Simulation summary

With r2SCAN+rVV10, we obtain for Mg$_4$MnTe$_4$Se (I$\bar{4}$) a number of electrons in occupied 4p states per Se atom of 5.4 and a Se 4p-band center vs. VBM (occupied states) of -2.28 eV.